Simulation summary

According to r²SCAN with the gap of HSE06, with independent particles, PbLaBi3Nb2O11Te (P21) (gap: HSE06, wavelength: 273, period: 110, width: 33, height: 165) has a n_film(273 nm) of 3.10 and a k_film(273 nm) of 1.34.

According to r²SCAN+rVV10, orthorhombic HfSc₃N₄ (Cmmm, No. 65) has a compression modulus of 234 GPa.

At the r²SCAN+rVV10 level, orthorhombic AlZnAsSe (Pmn2₁, No. 31) shows a formation energy per atom of -0.72 eV/atom.

According to r²SCAN, the (0001) surface of LuScPdB3C3Bi (R3) has a specific surface energy of 1.49 J/m2.